Al1 In1 S1 Te2, ultrathin sheet by PBE (remark: doubtful) -> work function 5.43 eV